How well do first-principles methods describe Sr6Ga5N (R-3c)?

Lattice constant c
- calculated, DFT-r2SCAN: 40.28 Å
- measured: 40.413 Å (trigonal)

Lattice constant a
- calculated, DFT-r2SCAN: 7.547 Å
- measured: 7.58 Å (trigonal)

Density
- calculated, DFT-r2SCAN: 4.45 g/cm³
- measured: 4.4 g/cm³ (trigonal, X-ray density)